Calculated properties

We ran one-shot HSE06 on r2SCAN+rVV10 orbitals and geometries on a vacuum-separated HfO2 (111) slab containing 6 cation planes and constructed from the non-centrosymmetric orthorhombic structure (space group Pca2_1) (polar axis c, with 1 × (OH⁻ added on the positive face and H⁺ added on the negative face), doped with 1 Si for Hf per 45 Å² cell, dopants in the outermost cation layer at the polarization's positive face) (remark: not checked against measurements) and found that its Si substitution energy referenced to α-cristobalite (taken up) and monoclinic HfO2 (given off) is 0.967 eV per Si.
We ran r2SCAN+rVV10 on a freestanding (001)-oriented monoclinic ZrO2 (P21/c) thin film with a thickness of 6 cation layers (1 Si (on Zr) per 54 Å² 2×1 cell, clean faces, dopants at the film centre) (remark: not checked against measurements; the doped film is only metastable) and found that its Si substitution energy referenced to α-cristobalite (taken up) and monoclinic ZrO2 (given off) is 1.081 eV per Si and its absolute value of the change in the vacuum potential jump on dopant incorporation is 0.01 eV.